Computed values

amorphous InGaZnO4, Zn atom (bonded to 4 O; 3.82 Å from the defect) at an O vacancy (charge +2; the missing O was bonded to 3 In and 1 Zn; nearest metals In at 2.2 Å, Zn at 2.3 Å, In at 2.4 Å, In at 2.6 Å and Ga at 3.1 Å) | DFT-r2SCAN (remark: such values missed their lab check; a learned potential made the glass) | electric quadrupole interaction constant C_Q(⁶⁷Zn): -19.8 MHz | electric-field-gradient (EFG) asymmetry η: 0.82